Formula  Space group  System  Theory  Remark  Result
otherwise H-covered Ge(110)  -  cell's unreacted Ge-H bonds (9, held in place) around the step SiH4(g) → SiH3* + H* (at two bonded surface atoms (bare Ge and bare Ge)), 1.4 nm² cell  PBEsol Born charges  not checked against measurements; rough, from few k-points  summed infrared intensity of their stretches (before the step, field normal to the surface) 135 km/mol
otherwise H-terminated Si(001)-(2×1)  -  reaction SiHCl* → Si* + HCl(g) (elimination from an adsorbed fragment; the group's Cl leaves with one of its own H atoms) bridging the two atoms of one dimer (Si and Si), surface supercell of 2.36 nm²  HSE06-D3(BJ)//r²SCAN+rVV10 with a ωB97M-V cluster correction  not checked against measurements  activation barrier 2.76 eV; reverse barrier (from the adsorbed products) 0.48 eV
Si-N bond-breaking reaction in wet etching of silicon nitride by aqueous F⁻ (cluster model Si(NH2)2F-NHSiH3)  -  1 further explicit water, etchant at 1 mol/L, associative path  ωB97M-V/C-PCM//B3LYP-D4  this method missed its lab check; with so few waters the separated reactants lie too high, so the etchant seems too reactive  Gibbs energy of the reactant complex relative to the separated reactants (25 °C) 13.8 kJ/mol; Gibbs energy of the first transition state relative to the separated reactants (Si-F forms, 25 °C) 25.7 kJ/mol; Gibbs energy of the intermediate relative to the separated reactants (adduct, 25 °C) -27.6 kJ/mol; Gibbs energy of the second transition state relative to the separated reactants (Si-N breaks and H transfer, 25 °C) 71.3 kJ/mol; Gibbs energy of the product complex relative to the separated reactants (25 °C) -46.1 kJ/mol
reactant complex of the gas-phase reaction Hf(N(CH3)2)3Cp + SiH3NHSiH3 → Hf(N(SiH3)2)(N(CH3)2)3 + CpH  -  singlet; second reactant: a molecular model of an imide bridge; surface modeled: silicon nitride  ωB97X-D3(BJ)  -  entropy at 298 K and 1 bar relative to the separated reactants -193.0 J/(mol K); total Hirshfeld charge on the first reactant's atoms 0.10 e
non-crystalline InGaZnO4  -  O atom (bonded to 2 In, 1 Ga and 1 Zn; 3.75 Å from the defect) at an O vacancy (charge +2; the missing O was bonded to 3 In and 1 Ga; nearest metals Ga at 2.2 Å, In at 2.2 Å, In at 2.3 Å, In at 2.6 Å and Ga at 3.4 Å)  LAK on r²SCAN geometries  such values missed their lab check; a learned potential made the glass  quadrupole coupling C_Q of ¹⁷O 3.35 MHz
aqueous equilibrium [AsO2(OH)2]⁻ + C6H6O2 ⇌ [As(C6H4O2)(OH)4]⁻  -  ligand, in any protonation state: catecholate  r²SCAN-D4/SMD//B3LYP-D4 with 12 explicit outer waters  not checked against measurements, and ωB97M-V/SMD's mean absolute error on binding constants is 1.8 log units  log10 of the equilibrium constant at 25 °C -3.1
Ru(0001) with 4.0 F/nm² on the terrace  -  etch step *RuO + *F → RuOF(g) (the Ru is an adatom, and takes F from the terrace), cell area 1.01 nm²  RPBE//r²SCAN+rVV10  not checked against measurements; a structure isn't fully relaxed; its electronic state is in doubt; the open-shell product is less sure  desorption energy of the gaseous product 3.13 eV; desorption energy of the gaseous product (from its lowest adsorbed form found) 3.76 eV
the aqueous cleavage of the Ge-O bond of Ge(OH)F2-OGe(OH)3 (a cluster model of GeO2) by HF with H3O⁺  -  3 further explicit waters, etchant at 1 mol/L, its parts already together, associative path  PBE0-D3(BJ)/SMD//B3LYP-D4  this method missed its lab check  Gibbs energy of the reactant complex relative to the separated reactants (25 °C) 20.5 kJ/mol; Gibbs energy of the first intermediate relative to the separated reactants (adduct, 25 °C) -5.2 kJ/mol; Gibbs energy of the second transition state relative to the separated reactants (Ge-O forms, 25 °C) 22.6 kJ/mol; Gibbs energy of the second intermediate relative to the separated reactants (adduct, 25 °C) -0.6 kJ/mol; Gibbs energy of the third intermediate relative to the separated reactants (adduct, 25 °C) -5.4 kJ/mol; Gibbs energy of the fourth transition state relative to the separated reactants (Ge-O breaks and H transfer, 25 °C) 18.8 kJ/mol
gaseous HfF3⁻  -  singlet, anion of: hafnium trifluoride  ωB97X-D3(BJ)  -  zero-point energy 0.124 eV
amorphous Al2O3 with 7.2 OH per nm²  -  reaction [C2H5O]* + Ru(EtCp)2 → EtCp* + [C2H5O]Ru(EtCp) (Ru(EtCp)2 = bis(ethylcyclopentadienyl)ruthenium) at a full inhibitor layer of ethanol (bound by EtOH + OH* → C2H5O* + H2O; 5.4 per nm²), less one molecule per cell,, 1.11 nm² cell  ωB97M-V//r²SCAN+rVV10  not checked against measurements; a higher saddle may lie on the way; from a constrained structure, not a true saddle; one patch of a glass that a learned potential made; the products lie above the transition state; the slab has a lower form  transition-state energy (relative to the separated reactants) 3.40 eV
clean (100)-oriented TiN surface  -  reaction Ru(EtCp)(dmpd) → Ru(dmpd)* + EtCp* (Ru(EtCp)(dmpd) = (2,4-dimethylpentadienyl)(ethylcyclopentadienyl)ruthenium), supercell area of 1.16 nm²  r²SCAN+rVV10  not checked against measurements  reaction energy (from the separated reactants to the adsorbed products) -0.95 eV
amorphous In-Zn-O with In:Zn = 1:1  -  O atom (of a hydroxyl; neighbours In at 2.12 Å (which has 5 O), In at 2.16 Å (5 O), Zn at 2.46 Å (5 O); H at 1.040 Å; 1.04 Å from the defect) at interstitial H (charge +1; as a hydroxyl; nearest metals Zn at 2.4 Å, In at 2.5 Å, Zn at 2.6 Å, In at 2.7 Å and Zn at 2.7 Å), broadening of 1 eV, energy axis shifted so the ZnO peak matches experiment  LAK with a full core hole on r²SCAN geometries  such values missed their lab check; a learned potential made the glass; includes a lasting rearrangement of the glass  onset of the O K-edge absorption (where the cross-section reaches 0.25 Mb) 532.38 eV; centroid of the O K-edge absorption (over 528 to 548 eV) 539.63 eV; peak energy of the O K-edge absorption (1st of 4 peaks) 533.5 eV; peak energy of the O K-edge absorption (2nd of 4 peaks) 537.6 eV; peak energy of the O K-edge absorption (3rd of 4 peaks) 540.2 eV; peak energy of the O K-edge absorption (4th of 4 peaks) 546.4 eV
gas-phase reaction Mo(MeCp)(CO)2(NO) + NH3 → Mo(NH2)(CO)2(NO) + MeCpH  -  -  transition-state theory on r²SCAN-D4//PBE0-D3(BJ)  not checked against measurements; the saddle lies below the separated products; the barrier from the reactants' complex may be much higher  log10 of the rate per molecule in s⁻¹ under 100 Pa of the co-reactant (200 °C) -12.2; log10 of the rate per molecule in s⁻¹ under 100 Pa of the co-reactant (300 °C) -9.7; log10 of the rate per molecule in s⁻¹ under 100 Pa of the co-reactant (400 °C) -7.9
intermediate in the gas-phase ligand-exchange reaction Zn(C2H5)2 + Al(CH3)3 → Zn(C2H5)(CH3) + Al(C2H5)(CH3)2  -  spin singlet, new bonds made and old ones not yet broken, off-path  PBE0-D3(BJ)//ωB97X-D3(BJ)  not checked against measurements  enthalpy at 298 K relative to the separated reactants -54.4 kJ/mol
decomposition of surface-bound CH3 to surface-bound CH2 and hydrogen adatom on Rh(111)  -  -  harmonic transition-state theory on r²SCAN+rVV10//rev-vdW-DF2  the same calculation in rev-vdW-DF2 missed its lab check on barriers; the slab's lower magnetic state isn't used  log10 of the forward rate constant in s⁻¹ (200 °C) 9.6; log10 of the forward rate constant in s⁻¹ (300 °C) 10.2; log10 of the forward rate constant in s⁻¹ (400 °C) 10.6; log10 of the backward rate constant in s⁻¹ (300 °C, per site at unit coverages) 7.4
Co  P63/mmc  cleavage through a sheet of interstitial H in the (0001) plane, 4.78 H per nm² or 1 per 4 primitive cells of the plane, neutral cell, cut between atomic planes 1.98 Å apart  GGA-PBEsol  -  change in the relaxed work of separation per H atom (its segregation energy from the crystal to the new surface, negative if it embrittles) -0.62 eV; relative change in the relaxed work of separation (from the pure crystal's) -9.4 %
CH3I* -> CH3* + I* on γ-TiAl(110) with Al termination  -  -  harmonic transition-state theory on optB88-vdW//rev-vdW-DF2  the same calculation in rev-vdW-DF2 missed its lab check on barriers  log10 of the forward rate constant in s⁻¹ (200 °C) 6.6; log10 of the forward rate constant in s⁻¹ (300 °C) 7.6; log10 of the forward rate constant in s⁻¹ (400 °C) 8.3; log10 of the backward rate constant in s⁻¹ (300 °C, per site at unit coverages) -3.0; log10 of the reaction probability per collision from the gas (300 °C) -3.5
reaction SbOCl⁺(g) → SbCl⁺(g) + O(g)  -  -  ωB97M-V//ωB97X-D3(BJ)  not checked against measurements  dissociation energy at 0 K 2.80 eV
a-SiO2 (4.1 OH/nm²)  -  C atom (bonded to 3 H and N; one of 2 alike) of intact adsorbed 1,3-dimethylimidazol-2-ylidene, adsorbate coverage of 0.69 per nm²  PBEsol ΔSCF on r²SCAN+rVV10 geometries  not checked against measurements; one small patch, and a learned potential made the glass; the surface is metastable, as it has a lower form; at best metastable, as a reacted form is lower  core-level C 1s binding-energy shift (relative to C bonded to 3 H and N in gaseous IMe) 0.42 eV
gaseous Ta(NtBu)(NH2)2⁻  -  singlet, anion of: diamido(tert-butylimido)tantalum  ωB97X-D3(BJ)  -  Hirshfeld charge on the Ta atom 0.09 e; Hirshfeld charge on the tert-butylimido ligand -0.55 e; Hirshfeld charge on each amido ligand -0.27 e
gallium arsenide GaAs  -  migration of the Zr_{Ga}–V_{Ga} pair, path: the lowest for long-range travel, charge -2  GGA-PBEsol  -  migration barrier 1.85 eV
gas-phase dissociation MoO2(NMe2) → MoO(NMe2) + O  -  -  B2GP-PLYP-D3(BJ)//ωB97X-D3(BJ)  not checked against measurements  bond dissociation energy at 0 K 6.88 eV
amorphous indium gallium zinc oxide with an atomic ratio of In:Ga:Zn = 4:2:3  -  O atom (bonded to 1 In, 2 Ga and 1 Zn; 2.95 Å from the defect) at interstitial H (charge -1; as a hydroxyl; nearest metals Ga at 2.4 Å, Zn at 2.6 Å, Zn at 2.8 Å, In at 2.9 Å and Ga at 3.0 Å)  r²SCAN  such values missed their lab check; a learned potential made the glass; metals trap two of the electrons, and in HSE06 such forms are almost never as stable as charge +1; the sign means little, as η is near 1  quadrupole coupling C_Q of ¹⁷O 2.95 MHz; field-gradient asymmetry η 0.98
ZnEt2 adsorbed on hydroxylated wurtzite ZnO(0001), with 5.6 bridging OH per nm²  -  coverage 0.92 per nm², reacted: split into ZnC2H5 (on O) and C2H5 (on Zn), 1 Zn-C bond opened  RPBE-D3//r²SCAN+rVV10  not checked against measurements; the slab has an unscreened polarization field; other products may be lower  reactive adsorption energy from the gas (negative if exothermic) -1.95 eV
cobalt interstitial in amorphous InGaZnO4  -  charge state +2, averaged over cells  HSE06 on r²SCAN geometries  not checked against measurements; a learned potential made the glass; an electronic state is unsure  barrier to migrate 10 Å from its lowest site 2.23 eV
gaseous Ga(tBu)3  -  -  PBE0-D3(BJ)  -  Ga-C distance (centre to ligand) 2.016 Å; intrinsic atomic orbital charge on the central Ga 0.76 e; Bader charge on the central Ga 1.24 e
3C-CSi  -  Be-for-Si substitution, atoms exchanged with reservoirs of the pure elements  HSE  not checked against measurements  formation energy with Fermi level in mid gap 3.73 eV; most stable charge with Fermi level in mid gap -1 e; formation energy with Fermi level at valence band top (charge 0) 4.39 eV; formation energy with Fermi level at valence band top (charge -1) 4.84 eV; formation energy with Fermi level at valence band top (charge -2) 6.08 eV
skutterudite LaOs4Sb12  -  at the r2SCAN equilibrium geometry  r²SCAN+SOC + Boltzmann transport with a constant relaxation time  the same calculation in r2SCAN missed its lab check on Hall coefficients for a constant mean free path  ordinary weak-field Hall coefficient at 295 K (negative if electron-like) 41.8 ×10⁻¹⁰ m³/C
β-N4Si3  P63/m, #176  interstitial O adjacent to a C-for-N substitution, charge +1, Cs symmetry, local vibrational mode: the 2nd highest of 2, in a phonon gap  r²SCAN  its lab check passed, but had no case like this  isotope shift of the harmonic wavenumber (¹³C in place of ¹²C at the defect's C) -8.6 cm-1; isotope shift of the harmonic wavenumber (¹⁸O in place of ¹⁶O at the defect's O) -14.9 cm-1; isotope shift of the harmonic wavenumber (³⁰Si in place of ²⁸Si at a Si 1.63 Å from the defect's O) -8.2 cm-1
monoclinic HfO2  -  Sr-for-Hf substitution adjacent to a S-for-O substitution, charge +4, at a 3-fold site of O, C1 symmetry, local vibrational mode: the 3rd highest of 3, mainly a stretch of O-S  r²SCAN  may lie within the host's longitudinal optical band  share of the mode's kinetic energy (on an O 1.56 Å from the defect's S) 0.54; share of the mode's kinetic energy (on the defect's S) 0.34
Cu2O(100) with bridging OH at an areal density of 5.6/nm², standing in for copper's native oxide  -  reaction O-H* + Ru(tmm)(CO)3 → O-Ru(CO)3(tmm·H)* (Ru(tmm)(CO)3 = tricarbonyl(trimethylenemethane)ruthenium) at a full inhibitor layer of ethanol (bound by EtOH + OH* → C2H5O* + H2O; 5.6 per nm²), less one molecule per cell,, 1.43 nm² periodic slab, gas held at 10 Pa  transition-state theory on optB88-vdW//r²SCAN+rVV10  not checked against measurements; the product can fall back, so it assumes a further step that takes 1 s; with estimated vibrations  log10 of the net rate per site in s⁻¹, ignoring competing reactions (150 °C) -22.7; log10 of the net rate per site in s⁻¹, ignoring competing reactions (250 °C) -21.0; log10 of the net rate per site in s⁻¹, ignoring competing reactions (350 °C) -19.9
gaseous AuMe3(PMe3)  -  name: trimethyl(trimethylphosphine)gold  r²SCAN-D4//ωB97X-D3(BJ)  not checked against measurements  vertical ionization energy 7.72 eV; adiabatic ionization energy 7.20 eV